Calculated properties

an isolated slab with 6 metal-atom layers built from bulk antipolar Pbca ZrO₂ in the (100) orientation (planes indexed using lattice constants 10.1, 5.3, 5.1 Å, surface oxygen replaced by NH, 1 on each face of the 27 Å² cell) was studied in LDA on r²SCAN+rVV10 geometries (remark: not checked against measurements), where its surface energy per unit area (mean of both faces, relative to the crystal and free NH3 and H2O at 0 K) equals 2.83 J/m², its formation energy relative to bulk monoclinic P21/c and gas-phase NH₃ and H₂O at 0 K equals 813.7 meV per cation, its bulk energy of the parent phase with respect to monoclinic P21/c bulk equals 26.4 meV per cation and its reaction energy relative to the bare film per O replaced by NH, with NH₃ consumed and H₂O released (negative if favorable) equals 1.468 eV.
the gas-phase dissociative electron attachment e⁻ + Fe(C4H6)(CO)2 → Fe(CO)2⁻ + 1,3-C4H6 (ligand: butadiene) was studied in B2GP-PLYP-D3(BJ)//ωB97X-D3(BJ) (remark: not checked against measurements; a ground state's spin is unsure; spin-contaminated), where its thermochemical reaction threshold ΔE(0 K) equals 1.34 eV.
Within harmonic transition-state theory on rev-vdW-DF2, cyclo[C(CH₂CH₃)CH₂CH₂CH₂CH₂]* → cyclo[C(CH₂CH₃)CH₂CH₂CH₂CH]* + H* on Mo(110) (remark: this method missed its lab check on barriers) is found to have a lg(k_fwd/s⁻¹) at 200 °C of 12.4, a lg(k_fwd/s⁻¹) at 300 °C of 12.5, a lg(k_fwd/s⁻¹) at 400 °C of 12.6 and a lg(k_rev/s⁻¹) at 300 °C, site-normalised, unit coverages of 4.4.
Within LAK on r²SCAN geometries, heavily tantalum-doped β-Ga₂O₃ (C2/m) with dopants occupying 4.17% of the gallium sites (1.6×10²¹ atoms/cm³) (neutral dopants periodically arranged on sites with 6-fold oxygen coordination, undoped lattice constants from r2SCAN, SOC omitted) (remark: not checked against measurements) is found to have a mean energy of the lowest majority-spin Ta d level in the conduction band (above the valence band edge) of 3.41 eV, a bottom of the lowest majority-spin Ta d level in the conduction band (above the valence band edge) of 3.31 eV, a top of the lowest majority-spin Ta d level in the conduction band (above the valence band edge) of 3.46 eV, an electron occupancy of the lowest spin-up (majority) Ta d level in the conduction band of 100 % and a share on Ta of the lowest majority-spin Ta d level in the conduction band of 77 %.
the gas-phase reaction Zr(iBu)(NMe2)3 → Zr(NMe2)3 + iBu was studied in PBE0-D3(BJ), where its interatomic distance from zirconium to the carbon atom of the leaving ligand in the reactant equals 2.270 Å, its total Wiberg-Mayer bond index to the leaving ligand equals 0.77, its relaxed force constant of the breaking bond equals 158 N/m, its Bader fragment charge of the leaving ligand before dissociation equals -0.59 e and its electronic dissociation energy to frozen fragments equals 341 kJ/mol.
Mn on Ta's site at the coherent twin boundary on (112) in cubic Ta (Im-3m) (after shear displacement parallel to the boundary plane, starting from the ideal structure) was studied in r2SCAN, where its local magnetic moment on Mn in the site adjacent to the fault plane equals 3.24 μB and its μ(Mn) far from the fault equals 3.12 μB.
Within PBEsol + Landauer transport, Ti in fcc Ir (at the Σ3 (111)[1-10] coherent twin STGB) (on Ir sites, solute coverage 5.21 atoms/nm²) (remark: the same calculation in r2SCAN missed its lab check on pure metals' clean boundaries; may not be converged) is found to have a ΔRA relative to the clean boundary of 0.263 fΩ m², a RA product of 0.360 fΩ m², an average electron reflection coefficient of 40.8 % and a Landauer G/A of 1.134 ×10¹⁵ S/m².
the fcc Rh(111) / 4 atomic planes of W2N (fcc metal with ordered N in half of its octahedral holes)(001) / fcc Rh(111) junction (listed from the bottom up, matched at 15:5:15 surface cells, strained by up to 2%, each crystal's close-packed rows turned from the last one's by 4° then 4°, the two leads aligned) was studied in r²SCAN + Landauer transport (remark: this method missed its lab check on sharp joins of pure metals; an idealized interface; a layer is distorted or partly rebuilt; it has moments that may be an artifact; a lower structure may exist), where its RA product equals 2.66 fΩ m², its average electron reflection coefficient equals 85.6 % and its Landauer G/A equals 0.3220 ×10¹⁵ S/m².
gaseous Y(NH2)2⁺ (singlet, cation of: diamidoyttrium) was studied in ωB97X-D3(BJ), where its zero point energy (ZPE) equals 1.339 eV, its harmonic frequency of the softest vibrational mode equals 136 1/cm and its highest harmonic frequency ω_max equals 3596 1/cm.
Within r²SCAN+rVV10, one Ne atom in amorphous phase of SiO₂ (one amorphous cell, at its Si7O7 ring bottleneck, nearest atom 2.26 Å from the center in the gas-free matrix, minimum penetrant–matrix distance Ne–O 2.43 Å) (remark: a learned potential made the glass) is found to have a length of the jump through the saddle point of 4.2 Å, a max net atomic shift over the hop (glass atoms only) of 0.0 Å, an ETS − E(shallower site) for that single hop at coarser settings of 0.37 eV and a single-jump Ea from the more stable side (coarser settings) of 0.42 eV.
Within r2SCAN, an O atom (bonded to 3 Ga; to 4 Ga without the defect; 3.75 Å from the defect) at an O vacancy holding two H (charge 0; as two H on metals; the missing O was bonded to 3 Ga; nearest metals Ga at 1.6 Å, Ga at 2.2 Å, Ga at 3.1 Å, Zn at 3.2 Å and Ga at 3.3 Å) in amorphous gallium-zinc oxide (2:1 Ga:Zn) (remark: not checked against measurements; a learned potential made the glass; with the core hole its sign may differ) is found to have an initial-state O 1s core-level binding energy shift relative to the O average in the defect-free film of 0.08 eV and an O 1s BE shift (initial state only, same atom, defective minus pristine) of -0.41 eV.
gaseous TaEtCl4 (name: tetrachloro(ethyl)tantalum) was studied in binary-encounter-Bethe (BEB) theory on Hartree-Fock orbitals with an ωB97M-V threshold (remark: not checked against measurements; Hartree-Fock's electronic state may differ from DFT's), where its total electron-impact ionization cross section at 100 eV equals 20.2 Å², its total electron-impact ionization cross section at 200 eV equals 15.9 Å², its total electron-impact ionization cross section at 500 eV equals 9.24 Å² and its total electron-impact ionization cross section at 1000 eV equals 5.58 Å².
Within rev-vdW-DF2//r²SCAN+rVV10, the reaction Pb* + 2 F* + Si(CH3)3(OCH3)(g) → Pb vacancy + PbF(OCH3)(g) + SiF(CH3)3(g) at a top Pb atom (originally bonded to 7 F) on (111)-oriented β-PbF₂ surface (1.35 nm² supercell) (remark: r2SCAN+rVV10 missed its lab check on which materials etch; the vacancy's form may be peculiar to r2SCAN+rVV10) is found to have an overall reaction energy per removed atom of 3.21 eV.
the sublimation Cu2(C10H21N2)2(s) → Cu2(C10H21N2)2(g) (C10H21N2 has SMILES CCC(C)N=C(C)[N-]C(C)CC) (molecular crystal, space group C2/c, 2 formula units per primitive cell, an ordered model of a disordered crystal) was studied in r²SCAN-D4//rev-vdW-DF2 (remark: the same calculation in rev-vdW-DF2 missed its lab check on differences between like compounds; the crystal's structure is less sure, from a coarse mesh), where its magnitude of the static lattice energy (vibrations neglected) equals 123.9 kJ/mol, its molar sublimation enthalpy Δ_subH_m(298 K) equals 123.3 kJ/mol and its D4 contribution to ΔE_sub (static) equals 92.8 kJ/mol.
Within r²SCAN with HSE06 band edges, the point defect Naᵢ in monoclinic tungsten oxide (WO₃) (P2₁/c) (at the chemical-potential limit giving the lowest formation energy, Δμ(Na) = -2.71 eV (elemental reference)) (remark: a lower state may be missing; not checked against measurements) is found to have a formation energy at the VBM for charge state +1 of -2.63 eV and a defect formation energy at mid-gap of -1.07 eV.
As on Ga's site next to a vacancy of Ga in zinc-blende GaAs (F-43m) (in its lowest form at each charge) was studied in HSE06, where its P_min (q = -1, EF at VBM), lowest principal value of the elastic dipole tensor Pij (P > 0 for expansion) equals -7.6 eV, its middle of the three eigenvalues of the elastic dipole P, charge state q = -1, Fermi level pinned at the VBM, P > 0 for expansion equals -6.8 eV and its largest eigenvalue of the defect force-dipole tensor at charge -1, with the Fermi level at the valence band edge (positive when the defect expands the lattice) equals -5.7 eV.
Within r²SCAN-D4//ωB97X-D3(BJ), the gas-phase dissociative electron attachment e⁻ + GaMe2(NC4H8) → GaMe(NC4H8)⁻ + CH3 (ligand: pyrrolidino) (remark: not checked against measurements) is found to have a thermochemical reaction threshold ΔE(0 K) of 1.80 eV.
the gas-phase dissociative ionization e⁻ + TiCpMe3 → TiMe3 + Cp⁺ + 2 e⁻ was studied in B2GP-PLYP-D3(BJ)//ωB97X-D3(BJ) (remark: not checked against measurements), where its thermochemical reaction threshold ΔE(0 K) equals 12.21 eV.
CCHCH₂CC* → CCHCHCC* + H* on Ru(0001) was studied in optB88-vdW//rev-vdW-DF2 (remark: not checked against measurements), where its ΔE_rxn (species adsorbed separately) equals -0.12 eV.
Within ωB97M-V//ωB97X-D3(BJ), the fragmentation of gaseous Co(CO)(NO)(PF₃) into Co(CO)(NO) and PF₃⁻ upon electron capture (remark: not checked against measurements; spin-contaminated) is found to have a thermochemical reaction threshold ΔE(0 K) of 1.50 eV.
Within RPBE//r²SCAN+rVV10, the reaction Zr(CH3)2* + F* + CH4(g) → Zr(CH3)3* + HF(g) at the added Zr atom (originally bonded to 6 F) on β-ZrF₄(100) with one additional formula unit of ZrF₄ (1.54 nm² supercell) (remark: not checked against measurements) is found to have a reaction energy of the ligand's uptake of 1.50 eV.
3C-SiC (F-43m) with Ga on 6.25% of the Si sites (3.0×10²¹ cm⁻³) (periodic array of neutral dopants, at the undoped r2SCAN lattice, no spin-orbit coupling) was studied in TASK on r²SCAN geometries (remark: the same calculation in HSE06 missed its lab check), where its calculated host band gap change from the same number of free holes alone (jellium countercharge, no dopant atoms) equals 0.082 eV, its optical mass m_opt with the acceptors replaced by host atoms and jellium at the same hole count equals 0.704 m₀ and its unscreened plasmon energy of the undoped host at matched hole density in a homogeneous neutralizing background equals 2.43 eV.
Within harmonic transition-state theory on RPBE//rev-vdW-DF2, I loss from SiCl₂I* to give SiCl₂* and I* on the Si-terminated (10-11) facet of hexagonal-phase MoSi₂ (remark: the surface itself rearranges) is found to have a lg(k_fwd/s⁻¹) at 200 °C of 11.8, a lg(k_fwd/s⁻¹) at 300 °C of 12.0, a lg(k_fwd/s⁻¹) at 400 °C of 12.1 and a lg(k_rev/s⁻¹) at 300 °C, site-normalised, unit coverages of 5.2.
A Ga atom (bonded to 4 O; to 5 O without the defect; 3.46 Å from the defect) at an O vacancy holding two H (charge 0; as two H on metals; the missing O was bonded to 1 In and 3 Ga; nearest metals Ga at 2.1 Å, Ga at 2.1 Å, In at 2.3 Å, Ga at 2.8 Å and In at 3.5 Å) in amorphous indium-gallium oxide (1:5 In:Ga) was studied in r2SCAN (remark: such values missed their lab check; a learned potential made the glass), where its ⁷¹Ga quadrupole coupling constant (C_Q) equals -26.1 MHz and its EFG asymmetry parameter η equals 0.35.